Simulation summary

Within DD-r²SCANH, thortveitite-type scandium disilicate is found to have a computed E$_{gap}$ of 7.96 eV.
PbSb$_{2}$S$_{4}$ [R-3m, No. 166] was studied in HSE06, where its computed E$_{g}$^dir equals 0.966 eV and its hole eff. mass (directional harmonic avg.) equals 0.817 m_0. Measurements on PbSb2S4 (zinkenite, F5_6 orthorhombic, Pnma) find a band gap of 1.38 eV (77 K, photoconductivity spectra).